[r²SCAN+rVV10] monoclinic (P21/c) HfO2 with Sc on 3.12% of the cation sites and P on 3.12% of the cation sites, stress-free, one quasi-random Hf30ScPO64 cell: mean Born dynamical charge of Sc = 3.93 e, mean Born dynamical charge of Hf = 5.11 e, mean Born dynamical charge of P = 3.90 e, mean Born dynamical charge of O = -2.52 e